Calculated properties

| formula | system | functional | remark | net Bader charge of the hafnium atom in the ground state [e] | Bader charge on Hf in the core-hole state, including the charge of the hole [e] |
|---|---|---|---|---|---|
| clean m-HfO2(001) | surface Hf atom (bonded to 4 O and 2 H; 0.9 Å below the adsorbate-free surface's top heavy atom) beside reacted SiH4 (split into SiH3 (on Hf and O) and H (on Hf)), coverage 0.95 per nm² | r2SCAN on r2SCAN+rVV10 geometries | the surface is metastable, as it has a lower form; other products may be lower | 2.46 | 2.54 |